Q: What does DFT-PBEsol give for InGa2AsP2 (Cc, No. 9)?
A: The Vickers hardness predicted by an empirical model is 6.290 GPa, the longitudinal wave velocity of the polycrystalline aggregate is 5.173 km/s, the polycrystalline transverse sound velocity is 2.944 km/s and the θD^el is 345.0 K.

Q: What does GFN1-xTB (tight binding) give for B4P3N (Cm, No. 8)?
A: The Vickers hardness predicted by an empirical model is 20.89 GPa, the longitudinal wave velocity of the polycrystalline aggregate is 11.15 km/s, the polycrystalline transverse sound velocity is 6.805 km/s and the θD^el is 1024 K.